{"formula": "InGaZnO4 in a low-density amorphous state at 5.53 g/cm³", "case": "O atom (bonded to 1 In, 1 Ga and 2 Zn; to 1 In, 1 Ga and 1 Zn without the defect; 3.94 Å from the defect) at interstitial H (charge +1; as a hydroxyl; nearest metals Zn at 2.5 Å, In at 2.6 Å, Zn at 2.6 Å, Ga at 2.7 Å and Zn at 2.9 Å)", "xc": "r2SCAN meta-GGA", "remark": "such values missed their lab check; a learned potential made the glass; the structure isn't a minimum in HSE06; includes a lasting rearrangement of the glass", "nuclear quadrupole coupling constant C_Q of ¹⁷O [MHz]": 4.21, "EFG asymmetry parameter η": 0.59}